Relaxed structures from a DFT study of atomic Ni adsorbed on Al-terminated Ni2Al3(10-11)

They can include metastable forms and reference structures, such as a clean host or a free molecule. Learned potentials proposed many of the starting structures, and made any amorphous part.

A slab (Al60Ni31), relaxed in rev-vdW-DF2 with the first 50 atoms held:
91
Lattice="11.7163 0 0 -5.5533 10.3166 0 0 0 22.5" pbc="T T F"
Al 5.361 1.13 6
Al 1.908 3.193 6
Al -1.546 5.256 6
Al 6.716 7.32 6
Al 3.262 9.383 6
Al 2.685 0.572 6.107
Al 8.154 1.882 6.054
Al -0.769 2.635 6.107
Al 4.7 3.946 6.054
Al 7.493 4.698 6.107
Al 1.246 6.009 6.054
Al 4.039 6.762 6.107
Al -2.208 8.072 6.054
Al 0.585 8.825 6.107
Al 6.055 10.136 6.054
Ni 9.837 0.777 7.418
Ni 6.383 2.841 7.418
Ni 2.929 4.904 7.418
Ni -0.524 6.967 7.418
Ni -3.978 9.031 7.418
Ni 7.162 0.221 7.528
Ni 3.708 2.284 7.528
Ni 0.254 4.348 7.528
Ni -3.2 6.411 7.528
Ni 5.063 8.474 7.528
Al 2.598 0.427 8.839
Al -0.856 2.49 8.839
Al 7.407 4.553 8.839
Al 3.953 6.617 8.839
Al 0.499 8.68 8.839
Al 5.391 1.179 8.892
Al 8.184 1.932 8.946
Al 1.937 3.243 8.892
Al 4.73 3.995 8.946
Al -1.517 5.306 8.892
Al 1.276 6.059 8.946
Al 6.746 7.369 8.892
Al -2.178 8.122 8.946
Al 3.292 9.433 8.892
Al 6.085 10.185 8.946
Ni 7.074 0.074 10.257
Ni 3.62 2.138 10.257
Ni 0.166 4.201 10.257
Ni -3.287 6.264 10.257
Ni 4.975 8.328 10.257
Ni 0.945 1.582 10.366
Ni 9.207 3.645 10.366
Ni 5.753 5.708 10.366
Ni 2.299 7.771 10.366
Ni -1.155 9.835 10.366
Al 8.104 1.795 11.636
Al 4.65 3.862 11.636
Al -2.256 7.988 11.636
Al 6.002 10.049 11.636
Al 2.609 0.442 11.705
Al 7.415 4.57 11.705
Al 1.186 5.909 11.675
Al 3.969 6.639 11.707
Al 0.51 8.704 11.707
Al 5.413 1.22 11.768
Al -0.825 2.541 11.753
Al 1.966 3.274 11.787
Al -1.503 5.346 11.787
Al 6.771 7.408 11.768
Al 3.313 9.469 11.761
Ni 0.828 1.39 13.175
Ni 9.094 3.45 13.176
Ni 2.978 4.999 13.239
Ni 5.647 5.517 13.2
Ni -0.462 7.056 13.24
Ni 2.197 7.599 13.175
Ni -1.274 9.65 13.201
Ni 9.875 0.84 13.253
Ni 6.423 2.927 13.266
Ni -3.922 9.105 13.265
Al 7.982 1.611 14.414
Al 4.5 3.667 14.407
Al 7.563 4.764 14.45
Al -2.361 7.761 14.405
Al 5.901 9.861 14.418
Al 2.706 0.662 14.452
Al 5.336 1.113 14.469
Al 1.823 3.214 14.507
Al -1.486 5.191 14.508
Al 4.076 6.812 14.471
Al 6.708 7.292 14.469
Al 0.616 8.886 14.468
Al 3.249 9.354 14.466
Al -0.818 2.553 14.592
Al 1.169 5.878 14.56
Ni 0.176 4.214 15.879

A slab (Al60Ni31), relaxed in rev-vdW-DF2 with the first 50 atoms held:
91
Lattice="11.7163 0 0 -5.5533 10.3166 0 0 0 22.5" pbc="T T F"
Al 5.361 1.13 6
Al 1.908 3.193 6
Al -1.546 5.256 6
Al 6.716 7.32 6
Al 3.262 9.383 6
Al 2.685 0.572 6.107
Al 8.154 1.882 6.054
Al -0.769 2.635 6.107
Al 4.7 3.946 6.054
Al 7.493 4.698 6.107
Al 1.246 6.009 6.054
Al 4.039 6.762 6.107
Al -2.208 8.072 6.054
Al 0.585 8.825 6.107
Al 6.055 10.136 6.054
Ni 9.837 0.777 7.418
Ni 6.383 2.841 7.418
Ni 2.929 4.904 7.418
Ni -0.524 6.967 7.418
Ni -3.978 9.031 7.418
Ni 7.162 0.221 7.528
Ni 3.708 2.284 7.528
Ni 0.254 4.348 7.528
Ni -3.2 6.411 7.528
Ni 5.063 8.474 7.528
Al 2.598 0.427 8.839
Al -0.856 2.49 8.839
Al 7.407 4.553 8.839
Al 3.953 6.617 8.839
Al 0.499 8.68 8.839
Al 5.391 1.179 8.892
Al 8.184 1.932 8.946
Al 1.937 3.243 8.892
Al 4.73 3.995 8.946
Al -1.517 5.306 8.892
Al 1.276 6.059 8.946
Al 6.746 7.369 8.892
Al -2.178 8.122 8.946
Al 3.292 9.433 8.892
Al 6.085 10.185 8.946
Ni 7.074 0.074 10.257
Ni 3.62 2.138 10.257
Ni 0.166 4.201 10.257
Ni -3.287 6.264 10.257
Ni 4.975 8.328 10.257
Ni 0.945 1.582 10.366
Ni 9.207 3.645 10.366
Ni 5.753 5.708 10.366
Ni 2.299 7.771 10.366
Ni -1.155 9.835 10.366
Al 1.21 5.924 11.638
Al 5.997 10.063 11.638
Al 2.61 0.455 11.717
Al 8.087 1.787 11.684
Al -0.852 2.496 11.697
Al 4.649 3.841 11.684
Al -1.472 5.347 11.749
Al 3.956 6.622 11.697
Al 6.76 7.428 11.749
Al -2.26 7.985 11.654
Al 0.518 8.704 11.717
Al 5.413 1.216 11.77
Al 1.956 3.287 11.772
Al 7.447 4.621 11.765
Al 3.322 9.47 11.772
Ni 6.433 2.924 13.149
Ni 0.823 1.385 13.203
Ni 9.111 3.49 13.151
Ni 5.662 5.55 13.151
Ni 2.184 7.571 13.203
Ni -1.256 9.665 13.191
Ni 9.869 0.881 13.29
Ni 3.006 4.981 13.29
Ni -0.472 7.043 13.256
Ni -3.936 9.112 13.256
Al -0.688 2.782 14.419
Al -1.673 5.295 14.436
Al 1.04 5.651 14.393
Al 4.13 6.904 14.419
Al 6.81 7.227 14.436
Al 5.838 9.784 14.393
Al 2.701 0.587 14.489
Al 5.356 1.121 14.485
Al 1.998 3.124 14.467
Al -2.321 7.882 14.453
Al 0.591 8.846 14.489
Al 3.159 9.43 14.467
Al 8.091 1.786 14.608
Al 4.645 3.845 14.607
Al 7.433 4.598 14.692
Ni 6.356 2.795 15.802

A slab (Al60Ni31), relaxed in rev-vdW-DF2 with the first 50 atoms held:
91
Lattice="11.7163 0 0 -5.5533 10.3166 0 0 0 22.5" pbc="T T F"
Al 5.361 1.13 6
Al 1.908 3.193 6
Al -1.546 5.256 6
Al 6.716 7.32 6
Al 3.262 9.383 6
Al 2.685 0.572 6.107
Al 8.154 1.882 6.054
Al -0.769 2.635 6.107
Al 4.7 3.946 6.054
Al 7.493 4.698 6.107
Al 1.246 6.009 6.054
Al 4.039 6.762 6.107
Al -2.208 8.072 6.054
Al 0.585 8.825 6.107
Al 6.055 10.136 6.054
Ni 9.837 0.777 7.418
Ni 6.383 2.841 7.418
Ni 2.929 4.904 7.418
Ni -0.524 6.967 7.418
Ni -3.978 9.031 7.418
Ni 7.162 0.221 7.528
Ni 3.708 2.284 7.528
Ni 0.254 4.348 7.528
Ni -3.2 6.411 7.528
Ni 5.063 8.474 7.528
Al 2.598 0.427 8.839
Al -0.856 2.49 8.839
Al 7.407 4.553 8.839
Al 3.953 6.617 8.839
Al 0.499 8.68 8.839
Al 5.391 1.179 8.892
Al 8.184 1.932 8.946
Al 1.937 3.243 8.892
Al 4.73 3.995 8.946
Al -1.517 5.306 8.892
Al 1.276 6.059 8.946
Al 6.746 7.369 8.892
Al -2.178 8.122 8.946
Al 3.292 9.433 8.892
Al 6.085 10.185 8.946
Ni 7.074 0.074 10.257
Ni 3.62 2.138 10.257
Ni 0.166 4.201 10.257
Ni -3.287 6.264 10.257
Ni 4.975 8.328 10.257
Ni 0.945 1.582 10.366
Ni 9.207 3.645 10.366
Ni 5.753 5.708 10.366
Ni 2.299 7.771 10.366
Ni -1.155 9.835 10.366
Al 8.1 1.82 11.637
Al 1.217 5.932 11.637
Al -2.255 7.988 11.65
Al 6.003 10.053 11.65
Al 2.622 0.466 11.733
Al -0.859 2.508 11.704
Al 4.633 3.832 11.691
Al 0.516 8.686 11.705
Al 5.427 1.21 11.755
Al 1.946 3.289 11.755
Al 7.454 4.601 11.76
Al -1.473 5.346 11.769
Al 3.972 6.681 11.76
Al 6.771 7.413 11.761
Al 3.307 9.49 11.769
Ni 5.657 5.546 13.04
Ni 0.842 1.411 13.186
Ni 6.404 2.921 13.229
Ni 2.99 4.961 13.229
Ni -1.256 9.664 13.186
Ni 9.889 0.884 13.271
Ni 9.076 3.455 13.26
Ni -0.455 7.063 13.271
Ni 2.194 7.567 13.26
Ni -3.936 9.102 13.264
Al 5.199 1.236 14.435
Al 7.906 1.518 14.377
Al -0.651 2.795 14.423
Al 2.077 3.1 14.436
Al 1.042 5.617 14.377
Al -2.334 7.855 14.443
Al 0.67 9.004 14.423
Al 5.924 9.92 14.444
Al 2.661 0.532 14.531
Al -1.65 5.295 14.465
Al 6.702 7.294 14.456
Al 3.345 9.311 14.466
Al 7.431 4.652 14.624
Al 4.028 6.687 14.624
Al 4.697 3.94 14.68
Ni 5.75 5.7 15.892
